First-principles data

formula & space group & functional & remark & excess enthalpy over a mechanical mixture of R3m BiSbS3 and R3m BiSbSe3 [meV/atom] \\
\hline
BiSbSe2S & R3m & HSE06+D3(BJ)-ATM & doubtful: it includes the strain energy of another functional's geometry & 16.48 \\